First-principles data

We ran PET-OMAD-S+D3(BJ) (machine-learned potential) on indium monoxide (I4/mmm) (-1% biaxial strain parallel to (001)) and found that its strain energy is 1.899 meV per atom and its mean in-plane stress σ∥ (positive = tensile) is -1.728 GPa.